First-principles data

an O vacancy holding one H in amorphous InGaZnO4 (cooled at 3 K/ps), charge +1, with H bonded to In at 2.02 Å, In at 2.13 Å, In at 2.21 Å, and 2.83 Å from the nearest O | DFT-r2SCAN (remark: a learned potential made the glass; this method's wavenumbers just missed their lab check) | highest harmonic wavenumber of H 1008 cm⁻¹ | net Bader charge of H -0.49 e